r2SCAN meta-GGA gives an In atom (bonded to 6 O at 2.06 to 2.63 Å) in amorphous In-Ga mixed oxide with a molar In-to-Ga ratio of 1:2 (defect-free, quenched sample 6) (remark: such values missed their lab check, which had only other elements; a learned potential made the glass) a quadrupole coupling C_Q of ¹¹⁵In of -248 MHz and a field-gradient asymmetry η of 0.59.
HSE06 on r2SCAN geometries gives an In atom (bonded to 5 O; 3.98 Å from the defect) at an O vacancy holding one H (charge -1; as H on metal; the missing O was bonded to 3 In; nearest metals In at 1.7 Å, In at 2.0 Å, In at 2.3 Å, In at 2.9 Å and Zn at 3.4 Å) in amorphous In-Zn mixed oxide with a molar In-to-Zn ratio of 5:1 (remark: such values missed their lab check, which had only other elements; a learned potential made the glass; the structure isn't a minimum in HSE06; it may ionize in a larger cell; metals trap two of the electrons, and in HSE06 such forms are almost never as stable as charge +1) a quadrupole coupling C_Q of ¹¹⁵In of -141 MHz.
r2SCAN meta-GGA gives an In atom (bonded to 6 O; 3.69 Å from the defect) at an O vacancy holding one H (charge +1; as H on metal; the missing O was bonded to 3 In; nearest metals In at 2.1 Å, In at 2.2 Å, In at 2.9 Å, In at 3.7 Å and In at 3.7 Å) in In-Ga-Zn oxide (amorphous, 4:1:1 metal atomic ratio) (remark: such values missed their lab check, which had only other elements; a learned potential made the glass) a quadrupole coupling C_Q of ¹¹⁵In of 307 MHz and a field-gradient asymmetry η of 0.86.
HSE06 on r2SCAN geometries gives an In atom (bonded to 6 O; 3.84 Å from the defect) at an O vacancy holding one H (charge -1; as H on metal; the missing O was bonded to 3 In and 1 Ga; nearest metals In at 1.9 Å, Ga at 2.1 Å, In at 2.1 Å, In at 2.6 Å and In at 3.3 Å) in amorphous In-Ga mixed oxide with a molar In-to-Ga ratio of 2:1 (remark: such values missed their lab check, which had only other elements; a learned potential made the glass; the structure isn't a minimum in HSE06; it may ionize in a larger cell; metals trap two of the electrons, and in HSE06 such forms are almost never as stable as charge +1) a quadrupole coupling C_Q of ¹¹⁵In of 257 MHz.